- La2O3 (lanthana) (No. 62): r²SCAN theoretical band gap 2.90 eV [experiment: La2O3 (P-3m1): band gap = 5.5 eV]